According to HSE06, W on Ga's site in wurtzite GaN (P63mc) has an emission width at 300 K (electron capture at charge +3) of 0.56 eV.